First-principles data

r²SCAN predicts that P substituting for Se in Cs2Cd2OSe2 (C2/m) (1 in 8) has an a of 13.49 Å, a b-axis length of 4.406 Å, a lattice parameter c of 8.257 Å, a mean distance between the dopant and its 3 nearest neighbours of 2.577 Å and a change in average atomic volume of 0.041 %.
HSE06 gives neutral N_i in TiHf5C5N (P2/m) (calculated in a cell of 24 atoms) a density of states within about 0.4 eV of the Fermi energy of 0.166 states/eV per atom.
r²SCAN gives a (001)-oriented surface of ZrTa2C3 (I4/mmm) (d_slab = 13.5 Å) a density of states within about 0.2 eV of the Fermi energy of 0.330 states/eV per atom.
PBEsol predicts that a (001)-oriented surface of HfB (Cmcm) (d_slab = 8.0 Å) has a density of states within about 0.2 eV of the Fermi energy of 0.555 states/eV per atom.
PBEsol gives a (11-20)-oriented surface of Zr4InC2S (P-6m2) (d_slab = 8.4 Å) a workfunction of 3.15 eV.
PBEsol+DMFT predicts that La4Ti2Zn2Bi3AsO4 (Fmm2) has a maximum PM-phase persistent d-shell moment of 0.578 μB, a largest instantaneous d-electron local moment of 1.765 μB and a ratio of the quasiparticle effective mass to the band mass of 1.369.
PET-OMat-S (machine-learned potential) gives a (11-20)-oriented surface of RbCrSe2 (R-3m) (d_slab = 7.6 Å) a surface energy γ of 0.34 J m-2.
vdW-DF-cx predicts that Sr substituting for Ca (14-fold site) in Ca5As3 (P63/mcm) (1 in 20) (remark: doubtful: it includes the strain energy of another functional's geometry) has a substitution energy of 0.11 eV.